Calculated properties

Task: estimate the PW6B95-D3(BJ)//ωB97X-D3(BJ) result for the gas-phase reaction between InF₃ and GeH₂ yielding the insertion product In(GeH₂F)F₂.
Answer: reaction enthalpy at 298 K -243.1 kJ/mol

Q: What does PBE0-D3(BJ)//ωB97X-D3(BJ) give for the gas-phase oxidative addition Rh(Me-amd)(CO) + HI → RhH(Me-amd)I(CO) (Me-amd: N,N'-dimethylacetamidinate) (remark: the same calculation in ωB97M-V missed its lab check on transition metals' reaction enthalpies)?
A: The reaction enthalpy at 298 K is -181.8 kJ/mol.

Task: estimate the CCSD(T)//ωB97X-D3(BJ) result for the gas-phase abstraction Zn(CH3)2 + NH2 → Zn(CH2)(CH3) + NH3.
Answer: reaction enthalpy at 298 K -27.3 kJ/mol

Task: estimate the PBE0-D3(BJ)//ωB97X-D3(BJ) result for SnCl₄ + Al(N(CH₃)₂)3 → Sn(N(CH₃)₂)Cl₃ + Al(N(CH₃)₂)2Cl (ligand exchange, gas phase) (remark: not checked against measurements).
Answer: reaction enthalpy at 298 K -20.6 kJ/mol

Q: What does CCSD(T)//ωB97X-D3(BJ) give for the gas-phase protolysis TaCl4I + HI → TaCl3I2 + HCl (remark: the same calculation in ωB97M-V missed its lab check on transition metals' reaction enthalpies)?
A: The reaction enthalpy at 298 K is 7.0 kJ/mol.

Task: estimate the PBE0-D3(BJ)//ωB97X-D3(BJ) result for the gas-phase silylation MoO2(acac)2 + SiH2Cl2 → MoO2(SiHCl2)(acac) + Hacac (Hacac: acetylacetone (enol), acac: acetylacetonate) (remark: not checked against measurements; a species has a lower, rearranged form).
Answer: reaction enthalpy at 298 K 67.8 kJ/mol

Q: What does PW6B95-D3(BJ)//ωB97X-D3(BJ) give for the gas-phase reaction Si(OCH3)3(CH2CH2CH3) + Si(OH)(OSiH3)3 → Si(OH)(OCH3)2(CH2CH2CH3) + Si(OCH3)(OSiH3)3 (second reactant: a molecular model of a lone silanol; surface modeled: silica) (remark: not checked against measurements)?
A: The reaction enthalpy at 298 K is -3.0 kJ/mol.

Task: estimate the PW6B95-D3(BJ)//ωB97X-D3(BJ) result for the ligand redistribution Ta(CH₃)₃Cl₂(g) + AlCl₃(g) → Ta(CH₃)₂Cl₃(g) + Al(CH₃)Cl₂(g) (remark: not checked against measurements).
Answer: reaction enthalpy at 298 K -19.7 kJ/mol

Task: estimate the CCSD(T)//ωB97X-D3(BJ) result for the gas-phase formation of Zr(SiHCl₂)F₃ and HF from ZrF₄ and SiH₂Cl₂ by silylation (remark: not checked against measurements; an atom bridges the metal and another atom in the product).
Answer: reaction enthalpy at 298 K 216.8 kJ/mol

Q: What does CCSD(T)//ωB97X-D3(BJ) give for the gas-phase protolysis Hf(CH3O)4 + CH3SH → Hf(CH3O)3(CH3S) + CH3OH (remark: the same calculation in ωB97M-V missed its lab check on transition metals' reaction enthalpies)?
A: The reaction enthalpy at 298 K is 46.0 kJ/mol.

Q: What does PW6B95-D3(BJ)//ωB97X-D3(BJ) give for the gas-phase addition MoO2(acac)2 + Si2H6 → MoO(SiH3O)(SiH3)(acac)2 (acac: acetylacetonate) (remark: not checked against measurements; a species has a lower, rearranged form)?
A: The reaction enthalpy at 298 K is -47.4 kJ/mol.

Task: estimate the r2SCAN-D4//ωB97X-D3(BJ) result for the gas-phase abstraction reaction of Ga(C₂H₅)₃ with CH₃ to give Ga(CH₃CH)(C₂H₅)₂ and CH₄.
Answer: reaction enthalpy at 298 K -48.6 kJ/mol

Task: estimate the PBE0-D3(BJ)//ωB97X-D3(BJ) result for the gas-phase ligand exchange ZnCl2 + Al(N(CH3)2)3 → Zn(N(CH3)2)Cl + Al(N(CH3)2)2Cl (remark: not checked against measurements).
Answer: reaction enthalpy at 298 K 30.6 kJ/mol

Q: What does ωB97M-V//PBE0-D3(BJ) give for the gas-phase reaction CH2CHNCCH2 → CH2CN + CH2CH (remark: not checked against measurements)?
A: The reaction enthalpy at 298 K is 286.6 kJ/mol.

Q: What does PW6B95-D3(BJ)//ωB97X-D3(BJ) give for the ligand redistribution ScBr₃(g) + SiH₂I₂(g) → ScBr₂I(g) + SiH₂BrI(g) (remark: not checked against measurements)?
A: The reaction enthalpy at 298 K is 2.6 kJ/mol.

Task: estimate the PW6B95-D3(BJ)//ωB97X-D3(BJ) result for the gas-phase ligand exchange TiH2I2 + AlH3 → TiH3I + AlH2I (remark: not checked against measurements).
Answer: reaction enthalpy at 298 K 48.0 kJ/mol